Formula & Space group & Method & Result \\
\hline
PtRuLa₄ & C2/c & r2SCAN & elastic tensor component C46 0.7 GPa \\
MnMoP & P6̄2m & r2SCAN & atomic volume 12.8 Å^3/atom \\
Pt₂PdMn & I4/mmm & r2SCAN & Mn spin moment magnitude (with SOC) 4.06 μ_B; Pd spin moment magnitude (with SOC) 0.18 μ_B \\
Nb₂Zr₄C₃As₃ & C2/c & r2SCAN & ħω_p 3.06 eV; rms band velocity at the Fermi level 4.37 ×10⁵ m/s; λ × ρ0 23.5 ×10⁻¹⁶ Ω m²; minimum unscreened plasma frequency 2.36 eV; largest principal plasma frequency 3.36 eV; product of bulk resistivity and mean free path (ρ0λ) along the optimal axis 19.2 ×10⁻¹⁶ Ω m² \\
YTa2CrC4 & Cmcm & r2SCAN & highest spin moment in any atom-centred sphere 0.63 μ_B \\
Cu₃Pt₄Ge & I4/mmm & r2SCAN & lightness in the CIE L*a*b* color space 80; CIELAB a* 2; CIELAB b* (+ yellow, − blue) 1; chroma C* 3 \\
Y4ScRu5 & P4/mmm & r2SCAN & ħω_p 6.36 eV; rms band velocity at the Fermi level 6.70 ×10⁵ m/s; λ × ρ0 8.73 ×10⁻¹⁶ Ω m²; minimum unscreened plasma frequency 5.83 eV; largest principal plasma frequency 6.60 eV; product of bulk resistivity and mean free path (ρ0λ) along the optimal axis 8.11 ×10⁻¹⁶ Ω m² \\
Ni₂YSi₂ & I4/mmm & r2SCAN & G 78.4 GPa; Young's modulus 199 GPa; Poisson's ratio σ 0.27; density ρ 5.89 g/cm^3; hydrostatic bulk modulus 146 GPa; universal anisotropy factor AU 0.19 \\